Crystal, Space group, System, measured, Functional, Computed largest eigenvalue gap in the neighborhood of the Fermi level [eV], Computed electronic gap between occupied and empty levels [eV]
monoclinic Cd5S2SeTe2, No. 8, -, -, r²SCAN, 0.438, 0.438
trigonal MoS3TeW, No. 156, "neutral Te on the S site (site 1 of 3), 24-atom supercell", -, HSE06@PBE, 0.902, 0.902
tetragonal indium gallium aluminum nitride InGa3Al2N6, No. 115, "Sc at the In position, 1 in every 4 substituted", -, revPBE, 1.768, 1.768
monoclinic AsGa2In3P4, No. 8, "neutral vacancy on the Ga sublattice (next to 4 P), 30-atom supercell", -, PBEsol, 0.391, 0.000
orthorhombic barium strontium hafnium oxide Ba2SrHf3O9, No. 65, "Cl at the O position (site 4 of 4), 1 in every 18 substituted", -, PBE, 3.415, 0.000
triclinic Ge6S2SeTe3, No. 1, -, -, PBE, 0.427, 0.427
monoclinic HfO2, No. 14, "Si at the Hf position, 1 in every 8 substituted", "undoped HfO2 (monoclinic, P21/c): band gap = 5.7 eV", PBE, 4.046, 4.046
monoclinic ordered Ge0.75Si0.25O2, No. 5, "neutral vacancy on the Ge sublattice (site 2 of 2), 24-atom supercell", -, r²SCAN, 2.046, 1.572
hexagonal calcium gallium phosphide CaGa2P2, No. 194, -, -, B3LYP, 1.231, 1.231
CaCl2-type O2Ti, -, "N at the O position, -1.5% biaxial strain in the (100) plane, 1/32 doping", undoped O2Ti (phase not stated): band gap = 3.1 eV (298 K), PBE, 1.093, 0.732
B1 MgSe, -, "neutral interstitial O atom, 32-atom supercell", "undoped MgSe (zincblende, F-43m): band gap = 4.0 eV", PBEsol, 1.791, 1.791
3R-S2W, No. 160, "Sb at the S position (site 1 of 2), 4.17% Sb doping", "undoped S2W (3R, R3m): optical gap = 2.07 eV", PBE+D3(BJ), 0.786, 0.000